Simulation summary

crystal & space group & theory & bulk modulus [GPa] \\
\hline
ordered GaSe$_{0.5}$S$_{0.5}$ & P$\bar{3}$m1 & r²SCAN+rVV10 & 34 \\